| compound | space group | functional | rigidity modulus [GPa] | modulus of elasticity in tension [GPa] |
|---|---|---|---|---|
| La<sub>10</sub>Bi<sub>3</sub>Te<sub>3</sub> | #189 | r2SCAN+rVV10 | 29 | 75 |
| thorium nitride iodide (ThNI) | #166 | r2SCAN+D4 | 20 | 51 |